First-principles data

r2SCAN+rVV10 predicts that a shorted metal-ferroelectric-metal structure of Pca2_1 HfO2(001) with N-terminated MoN(0001) as top and bottom electrodes (8 cation planes thick, NiAs-type MoN strained to fit the film, abrupt single-domain model, polarization counted from cubic fluorite, polarity named as it started, planes counted from the interface that the polarization points away from) (remark: not checked against measurements; the electrode is strained by up to 5.7%; the film didn't stay uniform, so its phase and any polarization are only the starting ones; an electrode reconstructed) has a layer-averaged cation Bader charge (cation layer 7) of 2.65 e and a layer-averaged cation Bader charge (cation layer 8) of 2.57 e.